First-principles data

ωB97X-D3(BJ) gives the gas-phase protolysis Ta(CH3)2Cl2I + HI → Ta(CH3)Cl2I2 + CH4 a bond length r(Ta–C) (reactant 1, reacting bond) of 2.14 Å, a MBO(Ta–C) for the reacting bond in the first reactant of 1.12, a Hirshfeld partial charge on the Ta atom of the first reactant of 0.59 e, an internuclear distance of the reacting H–I bond in the second reactant of 1.61 Å and a H-I Mayer BO (reacting bond, reactant 2) of 0.99.